Calculated properties

With r²SCAN, we obtain for perovskite gadolinium orthogallate a shear modulus G of 91 GPa and a Young's modulus E of 235 GPa.

Calculations on AgGaTe3Zn (C222_1) with HSE06 with spin-orbit coupling yield an Eg,dir − Eg (HSE06+SOC) of 0.00 eV and a decrease in the HSE06 bandgap on including SOC of 0.26 eV.

With r²SCAN, we obtain for AsCaLi (Pnma) a formation energy of -1.23 eV per atom.

With HSE06, on the structure from r2SCANh, we obtain for lithium tellurate (P4_122) a high-frequency dielectric constant (HSE06) of 3.03.